DFT results

β-Si<sub>3</sub>N<sub>4</sub> (P6<sub>3</sub>/m, hexagonal), complex formed by O in an interstitial position and C substituting for N, most stable geometry for each charge state / DFT (r2SCAN) (remark: the supercell may bias an open shell's anisotropy; not checked against measurements) / minimum principal component of the elastic dipole tensor for q = 0 (positive = expansive) 4.9 eV / P<sub>2</sub> (q = 0), elastic dipole tensor eigenvalue with P<sub>1</sub> ≤ P<sub>2</sub> ≤ P<sub>3</sub> (positive for expansion) 7.2 eV / highest principal component of the elastic dipole tensor, P<sub>max</sub> (charge state 0, positive for expansion of the host) 11.5 eV
zinc blende GaP, complex formed by H in an interstitial position and Mg substituting for Ga, most stable geometry for each charge state / DFT (r2SCAN) (remark: the pair may not be bound; not checked against measurements) / minimum principal component of the elastic dipole tensor, charge state -2, Fermi level at the valence band maximum (positive for expansion) 2.6 eV / intermediate principal value of the elastic dipole tensor (positive = expansive) for charge state -2, Fermi level at the VBM 6.0 eV / highest elastic dipole principal value for the defect with charge -2, Fermi level at the top of the valence band (expansion positive) 7.0 eV
monoclinic HfO2 (P21/c), interstitial Pd, in the lowest form on its migration path / hybrid DFT (HSE06) (remark: not checked against measurements) / minimum principal component of the elastic dipole tensor for q = 0 (positive = expansive) 8.1 eV / P<sub>2</sub> (q = 0), elastic dipole tensor eigenvalue with P<sub>1</sub> ≤ P<sub>2</sub> ≤ P<sub>3</sub> (positive for expansion) 12.3 eV / highest principal component of the elastic dipole tensor, P<sub>max</sub> (charge state 0, positive for expansion of the host) 16.9 eV
zinc blende SiGe (F-43m, cubic), Sb in an interstitial position, chemically ordered alloy, most stable configuration on the diffusion path / DFT (r2SCAN) (remark: a rival form or path lies close; not checked against measurements) / minimum principal component of the elastic dipole tensor, charge state -1, Fermi level at the valence band maximum (positive for expansion) 5.5 eV / intermediate principal value of the elastic dipole tensor (positive = expansive) for charge state -1, Fermi level at the VBM 6.5 eV / highest elastic dipole principal value for the defect with charge -1, Fermi level at the top of the valence band (expansion positive) 30.7 eV
B4 ZnO, As substituting for Zn, most stable geometry for each charge state / DD-r²SCAN (remark: not checked against measurements) / minimum principal component of the elastic dipole tensor, charge state +3, Fermi level at the valence band maximum (positive for expansion) 11.5 eV / intermediate principal value of the elastic dipole tensor (positive = expansive) for charge state +3, Fermi level at the VBM 15.3 eV / highest elastic dipole principal value for the defect with charge +3, Fermi level at the top of the valence band (expansion positive) 15.3 eV
InGaZnO<sub>4</sub> (indium gallium zinc oxide) (P2/m, monoclinic), complex formed by antisite Zn on the Ga sublattice and antisite Ga on the Zn sublattice, cation-ordered structure, lowest-energy configuration for each charge state / DD-r²SCAN (remark: the supercell may bias an open shell's anisotropy; not checked against measurements) / minimum principal component of the elastic dipole tensor, charge state +1, Fermi level at the valence band maximum (positive for expansion) 0.7 eV / intermediate principal value of the elastic dipole tensor (positive = expansive) for charge state +1, Fermi level at the VBM 2.1 eV / highest elastic dipole principal value for the defect with charge +1, Fermi level at the top of the valence band (expansion positive) 9.1 eV
alpha-quartz GeO2 (P3121), N on O's site next to a vacancy of O, in the lowest form on its migration path / DFT (r2SCAN) (remark: a rival form or path lies close; depends on the cell's size; not checked against measurements) / minimum principal component of the elastic dipole tensor, charge state -1, Fermi level at the valence band maximum (positive for expansion) -6.8 eV / intermediate principal value of the elastic dipole tensor (positive = expansive) for charge state -1, Fermi level at the VBM -2.9 eV / highest elastic dipole principal value for the defect with charge -1, Fermi level at the top of the valence band (expansion positive) 0.1 eV
zircon-type ZrSiO<sub>4</sub>, N substituting for O, most stable geometry for each charge state / DFT (r2SCAN) (remark: not checked against measurements) / minimum principal component of the elastic dipole tensor, charge state -1, Fermi level at the valence band maximum (positive for expansion) 3.3 eV / intermediate principal value of the elastic dipole tensor (positive = expansive) for charge state -1, Fermi level at the VBM 4.3 eV / highest elastic dipole principal value for the defect with charge -1, Fermi level at the top of the valence band (expansion positive) 7.3 eV
zinc blende ZnS, S vacancy, most stable geometry for each charge state / DFT (r2SCAN) (remark: not checked against measurements) / minimum principal component of the elastic dipole tensor for q = 0 (positive = expansive) -11.8 eV / P<sub>2</sub> (q = 0), elastic dipole tensor eigenvalue with P<sub>1</sub> ≤ P<sub>2</sub> ≤ P<sub>3</sub> (positive for expansion) -11.8 eV / highest principal component of the elastic dipole tensor, P<sub>max</sub> (charge state 0, positive for expansion of the host) -5.2 eV
4H-SiC (P6<sub>3</sub>mc, hexagonal), complex formed by a Si vacancy and Sn substituting for Si, at the lowest point of the migration energy curve / hybrid DFT (HSE06) (remark: a rival form or path lies close; the supercell may bias an open shell's anisotropy; not checked against measurements) / minimum principal component of the elastic dipole tensor for q = 0 (positive = expansive) -17.7 eV / P<sub>2</sub> (q = 0), elastic dipole tensor eigenvalue with P<sub>1</sub> ≤ P<sub>2</sub> ≤ P<sub>3</sub> (positive for expansion) 0.9 eV / highest principal component of the elastic dipole tensor, P<sub>max</sub> (charge state 0, positive for expansion of the host) 12.1 eV
Ag (Fm-3m, cubic), complex formed by a monovacancy and substitutional Au, at the lowest point of the migration energy curve / DFT (PBEsol) (remark: a rival form or path lies close; this method missed its lab check) / lowest principal value of the force dipole tensor (positive when it dilates the crystal) -4.0 eV / second-largest principal component of the elastic dipole tensor (positive if the defect expands the lattice) -3.8 eV / largest eigenvalue of the defect force-dipole tensor (positive when the defect expands the lattice) -3.6 eV
diamond cubic Si, complex formed by substitutional B and substitutional Al, most stable geometry for each charge state / DD-r²SCAN / minimum principal component of the elastic dipole tensor, charge state -1, Fermi level at the valence band maximum (positive for expansion) -10.9 eV / intermediate principal value of the elastic dipole tensor (positive = expansive) for charge state -1, Fermi level at the VBM -5.5 eV / highest elastic dipole principal value for the defect with charge -1, Fermi level at the top of the valence band (expansion positive) -5.5 eV
hexagonal GaN, complex formed by a Ga vacancy and Mg substituting for Ga, at the lowest point of the migration energy curve / hybrid DFT (HSE06) (remark: the pair may not be bound; a rival form or path lies close; not checked against measurements) / minimum principal component of the elastic dipole tensor, charge state -4, Fermi level at the valence band maximum (positive for expansion) 9.8 eV / intermediate principal value of the elastic dipole tensor (positive = expansive) for charge state -4, Fermi level at the VBM 10.2 eV / highest elastic dipole principal value for the defect with charge -4, Fermi level at the top of the valence band (expansion positive) 16.0 eV
HfSiO4 (I41/amd), P on Si's site, in its lowest form at each charge / DD-r²SCAN (remark: not checked against measurements) / minimum principal component of the elastic dipole tensor, charge state +1, Fermi level at the valence band maximum (positive for expansion) -6.0 eV / intermediate principal value of the elastic dipole tensor (positive = expansive) for charge state +1, Fermi level at the VBM -1.8 eV / highest elastic dipole principal value for the defect with charge +1, Fermi level at the top of the valence band (expansion positive) -1.8 eV
monoclinic ZrO2 (P21/c), Ni on Zr's site, in its lowest form at each charge / hybrid DFT (HSE06) (remark: the supercell may bias an open shell's anisotropy; not checked against measurements) / minimum principal component of the elastic dipole tensor, charge state -1, Fermi level at the valence band maximum (positive for expansion) -9.6 eV / intermediate principal value of the elastic dipole tensor (positive = expansive) for charge state -1, Fermi level at the VBM -3.0 eV / highest elastic dipole principal value for the defect with charge -1, Fermi level at the top of the valence band (expansion positive) -0.4 eV
CuAu-I ordered GaInAs<sub>2</sub>, complex formed by H in an interstitial position and an As vacancy, ordered alloy, ground-state structure in each charge state / DD-r²SCAN (remark: not checked against measurements) / minimum principal component of the elastic dipole tensor, charge state +2, Fermi level at the valence band maximum (positive for expansion) -2.0 eV / intermediate principal value of the elastic dipole tensor (positive = expansive) for charge state +2, Fermi level at the VBM 1.0 eV / highest elastic dipole principal value for the defect with charge +2, Fermi level at the top of the valence band (expansion positive) 10.9 eV